First-principles data

- NdLaBr4, sheet, +6% biaxial strain in its plane: HSE06 maximum local spin moment 3.641 μ_B
- InAl2F9 (P4/mmm), pressurized to 1.5 GPa: mBJ effective mass of electrons 0.78 m_0
- SnSSe (P63mc), -0.8% biaxial strain in the (0001) plane: LDA ΔE vs. the undeformed cell 1.335 meV/atom, mean biaxial stress (tension positive) -1.176 GPa
- PtSe, atomically thin sheet, constrained to the PtTe lattice: rev-vdW-DF2 min. optical phonon freq. at Γ (imag. as negative) 97.24 1/cm
- In2GaSe3 (Immm): r2SCAN density ρ 6.187 g/cm^3, mean nearest-neighbor separation 2.839 Å, lattice constant a 4.019 Å, b-axis lattice constant 5.888 Å, length of lattice vector c 12.16 Å, average of the 6 shortest interatomic distances from the Se site 2.884 Å
- ScAl3N4 (Cm): PBEsol min. optical phonon freq. at Γ (imag. as negative) 193.5 1/cm, mean high-frequency relative permittivity 5.257, isotropically averaged refractive index n(λ → ∞) 2.293
- Pd2HgMgO4 (C2/m): MACE-MPA-0 (machine-learned potential) volume 14.0 A^3/atom
- Cs2Nb2I3Br3 (Amm2), biaxially strained by +1% in the (001) plane: SevenNet-l3i5 (machine-learned potential) volume 41.2 A^3/atom
- GeSi4C5 (Cm): PET-OMat-S (machine-learned potential) volume 11.1 A^3/atom
- Ba4InNbO8 (C2/m), pressurized to 12 GPa: r2SCAN lattice constant a 13.68 Å, b-axis lattice constant 4.030 Å, length of lattice vector c 8.104 Å, density ρ 6.899 g/cm^3, mean nearest-neighbor separation 2.159 Å, shortest bond length from In to its first coordination sphere 2.015 Å
- PbHgSSe (P63mc): LDA directionally averaged hole effective mass (harmonic mean) 1.447 m_0
- InGaAl2O6 (Cm), +1% biaxial strain in the (001) plane: WC effective mass of electrons 0.29 m_0